Simulation summary

At the r²SCAN-L level, cadmium substituting for aluminum (Cd_{Al}) (next to 8 Al, 2 Sc and 2 Ti) in ScTiAl₆ (#123) (1 of 24 replaced) (remark: doubtful: it includes the strain energy of another functional's geometry) shows a substitution energy of 0.61 eV.
According to r²SCAN, gallium substituting for scandium (Ga_{Sc}) (next to 3 Se and 3 Te) in Sc₃Te₂Se₂ (#2) (1 of 12 replaced) has a substitution energy of 3.01 eV.